First-principles data

Within rev-vdW-DF2, the surface step CH₃C(O)NCH* + O* → CH₃C(O)NC* + OH* on the (101̄5) face of ruthenium (remark: this method missed its lab check) is found to have an activation barrier from the separately adsorbed reactants of 1.40 eV.
Within optB88-vdW//rev-vdW-DF2, Al(CH₃)Cl₂ adsorbed on the Mo(111) surface (remark: the same calculation in rev-vdW-DF2 missed its lab check on binding energies) is found to have a harmonic free energy of adsorption at 10 Pa (200 °C) of -2.06 eV, a harmonic free energy of adsorption at 10 Pa (300 °C) of -1.78 eV and a harmonic free energy of adsorption at 10 Pa (400 °C) of -1.50 eV.